First-principles data

Formula	Method	Mean electron mass [electron masses]
B1 NaI	LDA	0.24